With PBEsol, we obtain for Ge substituting for Sb in CuSbAs2 in I-42d (1 in 8) an electronic DOS in a window of about ±0.4 eV centered on the Fermi energy of 0.213 states/eV per atom.
With vdW-DF-C09, we obtain for a neutral vacancy on the Mg sublattice (site 2 of 3) in Bi1 Mg5 Rh6 in #12 (36-site supercell) an electronic DOS in a window of about ±0.4 eV centered on the Fermi energy of 0.514 states/eV per atom.
With r²SCAN-L, we obtain for WC-type VC an electronic DOS in a window of about ±0.4 eV centered on the Fermi energy of 0.535 states/eV per atom, a near-E$_F$ spin polarization of 2.91 % and a maximum spin magnetic moment on a single atom of 0.708 μB.
With PBEsol, we obtain for a Zr substitutional on Sc (8-fold site) in Ir1 Pt2 Sc4 Zn1 in #166 (1 of 16 replaced) an electronic DOS in a window of about ±0.4 eV centered on the Fermi energy of 0.637 states/eV per atom.
Calculations on a neutral Al-on-Mn antisite in Mn2AgAl3 in P4/mmm (24-atom cell) with r2SCAN yield an electronic DOS in a window of about ±0.4 eV centered on the Fermi energy of 0.389 states/eV per atom, a near-E$_F$ spin polarization of -10.70 %, a net spin magnetic moment per cell of 19.55 μB and a maximum spin magnetic moment on a single atom of 3.028 μB.
With r2SCAN, we obtain for Bi4P4TeS3 in Pm an electronic DOS in a window of about ±0.4 eV centered on the Fermi energy of 0.098 states/eV per atom.
Calculations on SrB2NbO6 in R-3 with HISS yield an electronic DOS in a window of about ±0.4 eV centered on the Fermi energy of 0.243 states/eV per atom.
With PBEsol, we obtain for a Zn substitutional on Ge (4-fold site) in Ag1 Cu4 Ge3 La2 in #115 (1 of 12 replaced) an electronic DOS in a window of about ±0.4 eV centered on the Fermi energy of 0.430 states/eV per atom.
With vdW-DF, we obtain for Cd3 Ga4 Pt1 Sr2 in #115 an electronic DOS in a window of about ±0.4 eV centered on the Fermi energy of 0.423 states/eV per atom.
With r²SCAN+D3(BJ)-ATM, we obtain for a P substitutional on C (site 3 of 3) in C5 N1 Ti3 V3 in #123 (1 of 20 replaced) (remark: doubtful: the cells may be in different spin or electronic states, so their differences needn't come from the stated change) an electronic DOS in a window of about ±0.4 eV centered on the Fermi energy of 0.426 states/eV per atom, a near-E$_F$ spin polarization of 14.47 %, a net spin magnetic moment per cell of 2.892 μB and a maximum spin magnetic moment on a single atom of 1.241 μB.
With PBEsol, we obtain for In1 Nb1 Pt6 in #123 an electronic DOS in a window of about ±0.4 eV centered on the Fermi energy of 0.404 states/eV per atom.
Calculations on a neutral vacancy on the Hf sublattice in Hf1 N2 Ti1 in #166 (28-site supercell) with r2SCAN yield an electronic DOS in a window of about ±0.4 eV centered on the Fermi energy of 0.286 states/eV per atom.
With optB88-vdW, we obtain for a Sb substitutional on Sn in La4 Se3 Sn1 in #139 (1 of 4 replaced) an electronic DOS in a window of about ±0.4 eV centered on the Fermi energy of 0.453 states/eV per atom.
Calculations on a Ta substitutional on Nb in Nb1 Ni1 Ru2 in #123 (1 of 8 replaced) with HSEsol yield an electronic DOS in a window of about ±0.4 eV centered on the Fermi energy of 0.562 states/eV per atom.
Calculations on Bi substituting for Te in AuTeH in P-1 (1 in 12) with rVV10 yield an electronic DOS in a window of about ±0.4 eV centered on the Fermi energy of 0.142 states/eV per atom.
With LDA, we obtain for a Li substitutional on Al in Nb$_4$AlC$_3$ MAX phase (with 12.5% lithium) an electronic DOS in a window of about ±0.4 eV centered on the Fermi energy of 0.265 states/eV per atom.
With HSE06, we obtain for a neutral Hf vacancy (site 2 of 3) in YHf5N6 in C2/m (36-atom cell) an electronic DOS in a window of about ±0.4 eV centered on the Fermi energy of 0.188 states/eV per atom.
With HSE06, we obtain for an As substitutional on Sb in Pt1 Sb1 Se1 in #156 (1 of 9 replaced) an electronic DOS in a window of about ±0.4 eV centered on the Fermi energy of 0.337 states/eV per atom.
With rev-vdW-DF2, we obtain for a Ba substitutional on Cs in Ag1 Cl3 Cs1 in #139 (1 of 6 replaced) an electronic DOS in a window of about ±0.4 eV centered on the Fermi energy of 0.266 states/eV per atom.
With HSE06, we obtain for VW3B8 in P6/mmm an electronic DOS in a window of about ±0.4 eV centered on the Fermi energy of 0.393 states/eV per atom.
With PBEsol, we obtain for Cr1 Pd2 Ru6 in #71 an electronic DOS in a window of about ±0.4 eV centered on the Fermi energy of 1.034 states/eV per atom and an energy of mixing ΔE$_{mix}$ (reference states: CrRu$_8$ and CrPd$_8$, both in space group I4/mmm) of 32.11 meV per atom.
Calculations on Sb1 Sc5 Te4 in #87 with r2SCAN yield an electronic DOS in a window of about ±0.4 eV centered on the Fermi energy of 0.698 states/eV per atom.
Calculations on a neutral vacancy on the Pb sublattice in Pb1 Yb1 in #123 (32-site supercell) with r²SCAN+D3(BJ) (remark: doubtful) yield an electronic DOS in a window of about ±0.4 eV centered on the Fermi energy of 0.385 states/eV per atom.
Calculations on neutral antisite C on the N sublattice (site 3 of 3) in C2 Hf4 N3 Zr1 in #107 (50-site supercell) with SG4 yield an electronic DOS in a window of about ±0.4 eV centered on the Fermi energy of 0.246 states/eV per atom.
Calculations on Mo3 Nb1 S1 Se7 in #156 with rVV10 yield an electronic DOS in a window of about ±0.4 eV centered on the Fermi energy of 0.234 states/eV per atom.
Calculations on Hf1 Pt2 Se6 Te2 Ti1 in #1 with MGGAC (remark: doubtful: the average over energy may be far from the value at the Fermi level itself, and can even change the other way) yield an electronic DOS in a window of about ±0.4 eV centered on the Fermi energy of 0.165 states/eV per atom.
With r²SCAN+SOC, we obtain for a Cd substitutional on Mg in Ag1 Au1 Mg2 in #225 (1 of 16 replaced) an electronic DOS in a window of about ±0.4 eV centered on the Fermi energy of 0.265 states/eV per atom.
With PBEsol, we obtain for a Mg substitutional on Zn in Al1 Y2 Zn1 in #225 (1 of 8 replaced) an electronic DOS in a window of about ±0.4 eV centered on the Fermi energy of 0.652 states/eV per atom.
Calculations on a neutral vacancy on the F sublattice (site 3 of 3) in F8 In1 Pd2 in #12 (33-site supercell) with r²SCAN+SOC (remark: doubtful: the average over energy may be far from the value at the Fermi level itself, and can even change the other way) yield an electronic DOS in a window of about ±0.4 eV centered on the Fermi energy of 0.254 states/eV per atom.
Calculations on Ir1 Si1 Ti1 in #62 with LDA (remark: doubtful: the average over energy may be far from the value at the Fermi level itself, and can even change the other way) yield an electronic DOS in a window of about ±0.4 eV centered on the Fermi energy of 0.652 states/eV per atom.
With PBEsol, we obtain for a Nb substitutional on Zr (16-fold site) in Co1 Ga1 Zr2 in #11 (1 of 16 replaced) an electronic DOS in a window of about ±0.4 eV centered on the Fermi energy of 0.870 states/eV per atom.
With MS1, we obtain for As1 In7 N3 P3 in #8 an electronic DOS in a window of about ±0.4 eV centered on the Fermi energy of 0.036 states/eV per atom.